Simulation summary

Task: estimate the HSE06 on r2SCAN geometries result for an O atom (bonded to 1 In, 1 Ga and 2 Zn at 1.91 to 2.14 Å) in InGaZnO4 (amorphous, low density, 4.75 g/cm³) (sample 2, generated by quenching, no defect introduced) (remark: such values missed their lab check; a learned potential made the glass; the sign means little, as η is near 1).
Answer: C_Q(¹⁷O) -1.46 MHz